amorphous Al2O3 with 7.2 F per nm², surface Al atom (bonded to F and 4 O, and to F of the adsorbate; 3.5 Å below the adsorbate-free surface's top heavy atom) beside reacted NF3 (split into NO (with O from the slab, with no bond to the surface) and 3 × F (on Al)), coverage 0.90 per nm²; PBEsol ΔSCF on r²SCAN+rVV10 geometries (remark: its lab check passed, but had no case like this; one small patch, and a learned potential made the glass; the surface is metastable, as it has a lower form; other products may be lower); Al 2p3/2 binding energy shift relative to the substrate peak 0.42 eV